First-principles data

We ran MACE-MPA-0 (machine-learned potential) on MgZn5O6 [P3m1, No. 156] and found that its volume per atom is 12.4 Å^3/atom.

We ran PBEsol on the Zn4S3Te (11-20) surface [P3m1, No. 156] (9.8 Å slab) and found that its average nearest-neighbor distance is 2.320 angstrom, its slab thickness d between the centres of the outermost atoms is 9.008 angstrom and its smallest interatomic separation is 2.236 angstrom.